We ran r2SCAN meta-GGA on TcMn6Os (Amm2) and found that its shear modulus is 63 GPa and its Young's modulus is 162 GPa.

We ran PET-OMat, harmonic, on a structure that the potential relaxed and DFT didn't on orthorhombic TaMnSi$_2$ (Cmmm) and found that its lowest optical phonon at Γ (negative if imaginary) by a learned potential is 80 cm⁻¹, its highest phonon at Γ without the LO shift by a learned potential is 482 cm⁻¹, its lowest phonon among the waves that double the cell (negative if imaginary) by a learned potential is 62 cm⁻¹, its most imaginary phonon (negative, or 0 if there is none) by a learned potential is 0 cm⁻¹, its top of the phonon spectrum by a learned potential is 482 cm⁻¹ and its mean phonon frequency by a learned potential is 255 cm⁻¹.

We ran r²SCAN+rVV10 on tetragonal ordered ZnSe$_{0.5}$S$_{0.5}$ (I$\bar{4}$2d) and found that its shear modulus is 32 GPa and its Young's modulus is 85 GPa.

We ran r2SCAN meta-GGA on a (041) slab of orthorhombic Mo$_3$B (Cmcm) and found that its surface energy is 2.93 J/m².

When trigonal LiMgSc$_5$V$_2$N$_8$ (P3m1) is calculated with r2SCAN meta-GGA, the shear modulus is 157 GPa and the Young's modulus is 373 GPa.

We ran r2SCAN meta-GGA on Li15PdTe8 (P42/mcm) and found that its shear modulus is 16 GPa and its Young's modulus is 40 GPa.

We ran r2SCAN meta-GGA on a (211) slab of B27 TiSi and found that its surface energy is 1.85 J/m².

We ran GW (G0W0@HSE06) on hexagonal Si$_3$As$_2$ (P6$_3$/mmc) (start: HSE06) and found that its theoretical band gap is 2.12 eV.